A (100)-oriented film of RuAl8 (roughly 13 Å in thickness, a {110} face of the cubic parent, outermost aluminum substituted with gallium) was studied in r2SCAN meta-GGA, where its calculated E_gap equals 0.00 eV.
orthorhombic AlSn4 in Ccce, No. 68 was studied in DFT (PBEsol), where its cell length a equals 6.338 angstrom, its b-axis length equals 12.18 angstrom, its lattice constant c equals 6.613 angstrom, its calculated density equals 6.530 g cm⁻³, its average nearest-neighbor distance equals 2.912 angstrom and its shortest interatomic distance d_min equals 2.912 angstrom.
The (11-20) surface of Ba2CaBiO6 in R-3 (9.2 Å film) was studied in r2SCAN+D3(BJ), where its E_vac − EF equals 6.18 eV.
A (010)-oriented surface of orthorhombic TaW3 in Immm, No. 71 (film thickness 6.7 Å) was studied in HISS (remark: doubtful), where its near-Fermi-level density of states (DOS, window half-width ≈ 0.2 eV) equals 0.668 states/eV per atom.
Within r2SCAN meta-GGA, antimony replacing sulfur (SbS) in cubic Cu3AsS4 in P-43m, No. 215 (substituted fraction x = 1/16) is found to have a cell length a of 5.305 angstrom, a mean dopant-site bond length (CN = 4) of 2.552 angstrom and an atomic volume change ΔΩ/Ω0 of 2.709 %.
Within DFT (PBEsol), a neutral He interstitial in MnTiF6 in Fm-3m (32-atom cell) is found to have a calculated max. energy gap near EF of 1.116 eV and a calculated energy of the lowest unoccupied state relative to the highest occupied state of 1.116 eV.
Within r2SCAN meta-GGA, Hf3NbAl2C2 in P3m1 is found to have a cell length a of 3.216 angstrom and a lattice constant c of 14.27 angstrom.
Within r2SCAN meta-GGA, the (001) surface of CrRu2 in C2/m (6.0 Å film) (remark: doubtful) is found to have a near-Fermi-level density of states (DOS, window half-width ≈ 0.2 eV) of 1.092 states/eV per atom, a spin polarization near the Fermi level of 5.99 % and a highest spin moment of any atom of 2.930 μB.
Neutral antisite zinc on the tellurium sublattice (ZnTe) (site 2 of 6) in orthorhombic Cd3Zn5Te8 in Pmm2, No. 25 (32-atom simulation cell) was studied in r2SCAN meta-GGA (remark: doubtful), where its net magnetic moment of the simulation cell (spin only) equals 0.250 μB and its highest spin moment of any atom equals 0.028 μB.
Within PET-MAD-S 1.6 (machine-learned potential), lithium replacing magnesium (LiMg) in cubic Mg4LaY in F-43m, No. 216 (substituted fraction x = 1/32) is found to have a ΔE_sub of 0.30 eV.
A neutral Pt vacancy in LaRh2PtB in P4/mmm (30-atom cell, from the pure elements) was studied in optB88-vdW (remark: doubtful: it includes the strain energy of another functional's geometry), where its defect formation energy equals 0.93 eV.
cubic Ni2In3Sn in Pn-3m, No. 224 was studied in r2SCAN meta-GGA, where its bulk modulus equals 94 GPa.
Scandium replacing tantalum (ScTa) in Ta2AlC MAX phase (substituted fraction x = 1/16) was studied in r2SCAN meta-GGA, where its cell length a equals 3.084 angstrom, its lattice constant c equals 13.96 angstrom, its mean dopant-site bond length (CN = 3) equals 2.236 angstrom and its atomic volume change ΔΩ/Ω0 equals 0.693 %.
Palladium replacing tantalum (PdTa) (site 1 of 2) in 4Hb-TaS2 in P63/mmc, No. 194 (substituted fraction x = 1/12) was studied in rVV10, where its ΔE_sub equals 2.83 eV.
Within r2SCAN meta-GGA, neutral antisite vanadium on the cobalt sublattice (next to 12 Co) in cubic VCo7 in Fm-3m, No. 225 (32-site supercell, μ_Co at the Co-rich limit) (remark: doubtful) is found to have a defect formation energy of -0.29 eV.
Within TASK, a sheet of Hf2TiSe6 is found to have a conduction band minimum below the vacuum level of 5.00 eV.
A (100)-oriented surface of tetragonal YScInN3 in P4/nmm, No. 129 (film thickness 6.6 Å) was studied in r2SCAN meta-GGA, where its surface energy σ equals 2.04 J m⁻².
A (010)-oriented surface of orthorhombic BaMg5Pt2 in Immm, No. 71 (film thickness 8.2 Å) was studied in HSE06 hybrid DFT, where its calculated E_gap equals 0.00 eV.
Within DFT (PBEsol), the (11-20) surface of Hf3RhS6 in R-3 (6.1 Å film) is found to have a surface energy σ of 0.82 J m⁻².
Within MACE-MPA-0 (machine-learned potential), tetragonal HgZnSe2 in I-42d, No. 122 is found to have a minimum optical phonon frequency ω_min at the Γ point (imaginary modes negative) of 30.53 1/cm.
BaP3 in C2/m was studied in r2SCAN meta-GGA, where its cell length a equals 11.76 angstrom, its b-axis length equals 7.704 angstrom and its lattice constant c equals 4.785 angstrom.
A neutral Ga interstitial in SrAg3Ga in I4mm (25-atom cell) was studied in HISS, where its near-Fermi-level density of states (DOS, window half-width ≈ 0.4 eV) equals 0.335 states/eV per atom.
Tungsten replacing niobium (WNb) in tetragonal ZrTaNb2 in P4/mmm, No. 123 (dopant: W, 25%) was studied in HSE06 hybrid DFT, where its near-Fermi-level density of states (DOS, window half-width ≈ 0.4 eV) equals 1.128 states/eV per atom.
Within HISS, lead replacing magnesium (PbMg) in tetragonal Sr2Mg2SiGe in P4mm, No. 99 (substituted fraction x = 1/8) is found to have a near-Fermi-level density of states (DOS, window half-width ≈ 0.4 eV) of 0.186 states/eV per atom.